Hg₂ZnTe₂S in #8 by HSE06 (remark: doubtful: it includes the strain energy of another functional's geometry) → mixing enthalpy with respect to Imm2 Hg₂ZnTe₃ and Imm2 Hg₂ZnS₃ 22.55 meV per atom